HSE06 on r2SCAN geometries gives an O atom (bonded to 2 In and 1 Zn; to 3 In without the defect; 3.43 Å from the defect) at an O vacancy holding two H (charge 0; as two H on metals; the missing O was bonded to 1 In, 1 Ga and 1 Zn; nearest metals Ga at 1.8 Å, Zn at 2.2 Å, In at 2.3 Å, Zn at 2.8 Å and Ga at 3.6 Å) in amorphous InGaZnO4 (a-InGaZnO4) (remark: such values missed their lab check; a learned potential made the glass; includes a lasting rearrangement of the glass) a ¹⁷O quadrupolar coupling constant C_Q of 5.82 MHz.